Calculated properties

Si vacancy near the interface of SiO2 on 4H-SiC(11-20), at a depth of 6.8 Å in the 4H-SiC from interface 2, site bound to 4 C | HSE06 (remark: one site in one model; one charge is only metastable; this method missed its lab check) | thermodynamic charge-state transition energy (-3/-4) measured from the valence band top of 4H-SiC 3.23 eV | -3/-4 transition level below the CBM of 4H-SiC -0.10 eV | thermodynamic charge-state transition energy (-3/-4) measured from the valence band top of amorphous SiO2 5.37 eV | EC − Et (-3/-4, a-SiO2) 2.11 eV